Task: estimate the DFT-HSE06 result for Al-site Ga paired with Al-site Zn (Ga_Al–Zn_Al) in wurtzite aluminium nitride (charge +1, spin 1, about Cs symmetry, nucleus: N with 2 Al at 1.90 Å, 1 Ga at 1.98 Å and 1 Zn at 2.11 Å, 3.25 Å from the atom with the most spin).
Answer: isotropic ¹⁴N hyperfine coupling a 7.95 MHz, axial ¹⁴N hyperfine coupling b (A∥ = a + 2b) 13.1 MHz, quadrupole coupling eQVzz/h of ¹⁴N 4.81 MHz, field-gradient asymmetry η 0.29, net spin on the atom (in its Voronoi cell) 0.560 electrons and net s spin on the atom (in its PAW sphere) 0.013 electrons

Task: estimate the r2SCAN on HSE06 geometries result for Ga-site In paired with a Ga vacancy defect (In_Ga–Vac_Ga) in wurtzite gallium mononitride [P63mc] (charge 0, spin 3/2, about Cs symmetry, nucleus: N with 3 Ga at 1.92 to 1.93 Å, 3.61 Å from the atom with the most spin, mean of 2 alike) (remark: in a test radical the isotropic part was over 25% off the all-electron value).
Answer: isotropic ¹⁴N hyperfine coupling a 19.6 MHz and axial ¹⁴N hyperfine coupling b (A∥ = a + 2b) 11.7 MHz